Simulation summary

Formula & Symmetry & Functional & Remark & HfNiGa–ZrNiGa mixing energy (P-62m endmembers as reference) [meV/atom] \\
\hline
Hf2ZrNi3Ga3 & Amm2, #38 & MS-B86bl & doubtful: it includes the strain energy of another functional's geometry & 0.693 \\